Calculated properties

Calculations on WS$_{2}$ (tungsten(IV) sulfide) (space group P6$_{3}$/mmc) with GFN1-xTB (tight binding) (remark: doubtful) yield an electron band mass of 0.87 m₀.
Calculations on Zn$_{2}$STe (space group P3m1) (sheared by +2.25% between the [1$\bar{1}$00] and [11$\bar{2}$0] axes) with HSE06 yield a calculated E$_{g}$ of 1.2 eV. In experiments on unstrained ZnS0.5Te0.5 (alloy), the band gap is 2.36 eV.
With GGA-PBEsol, we obtain for Bi$_{2}$FeAlO$_{6}$ (space group R3) (+0.75% axial strain in the [0001] direction) (remark: not the ground state) an a-axis lattice constant of 5.468 Å, a length of lattice vector c of 13.66 Å, a ρ of 8.406 g cm⁻³, an average distance from each atom to its closest neighbor of 1.995 Å, a smallest first-neighbour distance of oxygen of 1.884 Å and a first-shell O bond distance (max.) of 1.978 Å.
Calculations on LaYAl$_{2}$O$_{6}$ (space group R32) (-2% axial strain in the [0001] direction) with MACE-MPA-0 (machine-learned potential) yield a V/N of 11 Å^3/atom.
With GGA-PBE, we obtain for LuSc$_{3}$Ga$_{2}$Al$_{2}$O$_{12}$ (space group R3) (-1.2% axial strain in the [0001] direction) a lowest q = 0 optical phonon frequency ν$_{opt}$ (minus sign if imaginary) of 115.7 cm-1.
Calculations on Na$_{2}$LiS$_{3}$ (space group Amm2) with PET-OMat-S+D3(BJ) (machine-learned potential) yield a ΔH$_{f}$ of -1.0 eV per atom.
With r²SCAN+SOC, we obtain for Sr$_{2}$NbTiO$_{6}$ (space group P4/mmm) an electronic density of states near the Fermi level (within about 0.2 eV) of 0.207 states/eV per atom.
Calculations on Mg$_{2}$CdWSe$_{6}$ (space group Imm2) with HSE06@PBE yield a calculated E$_{g}$ of 0.9 eV.
With PBE+D3, we obtain for AlCu (space group P4/mmm) a lowest q = 0 optical phonon frequency ν$_{opt}$ (minus sign if imaginary) of 236.7 cm-1.
With PET-OMat-S (machine-learned potential), we obtain for Li$_{6}$NAs (space group P$\bar{6}$m2) a lowest q = 0 optical phonon frequency ν$_{opt}$ (minus sign if imaginary) of -119.1 cm-1.
Calculations on LiNiP$_{2}$O$_{7}$ (space group C2) (-0.8% (100) biaxial strain) with r²SCAN yield a magnetization M of 0.1 μB per atom.
Calculations on rock-salt PbTe (space group Fm-3m) with GW (G0W0@PBE) yield a calculated minimum direct energy gap of 0.988 eV. Experimentally, it has a smallest direct gap of 0.32 eV (rocksalt, 300 K, direct).
With GGA-PBEsol, we obtain for NiTa2O6 (space group P-1) a magnetization M of 0.2 μB per atom.
With GGA-PBEsol, we obtain for LiCaSb (space group P4/nmm) (+2% (001) biaxial strain) an a-axis lattice constant of 4.570 Å, a length of lattice vector c of 7.135 Å, a ρ of 3.762 g cm⁻³, an average distance from each atom to its closest neighbor of 2.936 Å, a smallest first-neighbour distance of lithium of 2.830 Å and a first-shell Li bond distance (max.) of 3.255 Å.
Calculations on Cd2SeTe (space group P3m1) with bond-order (force field) yield a V/N of 31 Å^3/atom.
Calculations on Ac$_{2}$ZnSn (space group Fm$\bar{3}$m) with MACE-MPA-0 (machine-learned potential) yield a bulk modulus B$_{0}$ of 37 GPa.